DFT results

Calculations on a pair of neutral K and Os atoms in vacuum (lowest electronic state found, spin-unrestricted) with scalar-relativistic r2SCAN yield a net number of unpaired spins at a separation of 2.2 Å of 3 and a net number of unpaired spins at a separation of 2.4 Å of 3.

With scalar-relativistic r2SCAN, we obtain for an isolated pair of neutral K and Lu atoms (lowest electronic state found, spin-unrestricted) a net number of unpaired spins at a separation of 0.7 Å of 0.00, a net number of unpaired spins at a separation of 0.8 Å of 0.00, a net number of unpaired spins at a separation of 0.9 Å of 0.00, a net number of unpaired spins at a separation of 1 Å of 2, a net number of unpaired spins at a separation of 1.5 Å of 2 and a net number of unpaired spins at a separation of 1.6 Å of 2.

Calculations on an isolated pair of neutral Ge and Re atoms (lowest electronic state found, spin-unrestricted) with scalar-relativistic LDA (remark: unlike r2SCAN's) yield a net number of unpaired spins at a separation of 1.3 Å of 1.

Calculations on atomic Al (isolated, charge 0) (lowest spin-unrestricted state found) with scalar-relativistic r2SCAN yield a net number of unpaired spins of 1 and a highest occupied orbital energy of -3.33 eV.

With scalar-relativistic Hartree-Fock, we obtain for an isolated pair of neutral Ar and Ni atoms (lowest electronic state found, spin-unrestricted) (remark: unlike r2SCAN's) a net number of unpaired spins at a separation of 0.5 Å of 2, a net number of unpaired spins at a separation of 1.4 Å of 2, a net number of unpaired spins at a separation of 1.5 Å of 2, a net number of unpaired spins at a separation of 1.6 Å of 2 and a net number of unpaired spins at a separation of 1.8 Å of 2.

Calculations on a homonuclear pair of neutral oxygen atoms in isolation (lowest electronic state found, spin-unrestricted) with scalar-relativistic r2SCAN (remark: the basis may hold a barely bound electron too tightly) yield a net number of unpaired spins at a separation of 0.7 Å of 2.

Calculations on an isolated pair of neutral Co and Ta atoms (lowest electronic state found, spin-unrestricted) with scalar-relativistic Hartree-Fock (remark: unlike r2SCAN's) yield a net number of unpaired spins at a separation of 0.7 Å of 2, a net number of unpaired spins at a separation of 1.3 Å of 0.00, a net number of unpaired spins at a separation of 1.6 Å of 0.00, a net number of unpaired spins at a separation of 1.8 Å of 0.00 and a net number of unpaired spins at a separation of 2 Å of 0.00.

Calculations on an isolated pair of neutral Mn and Hg atoms (lowest electronic state found, spin-unrestricted) with scalar-relativistic CCSD(T) (remark: unlike r2SCAN's) yield a net number of unpaired spins at a separation of 0.8 Å of 1.